Computed values

(100) tetragonal Na2 O4 Rb1 Sb1 surface (space group I-42m), thickness t = 5.9 Å by DFT-PBEsol → calculated energy gap 2.7 eV
CaPtSi (space group P21/c), (010) surface, 11.5 Å film by MS1 (remark: doubtful: it includes the strain energy of another functional's geometry) → surface formation energy 1.1 J m-2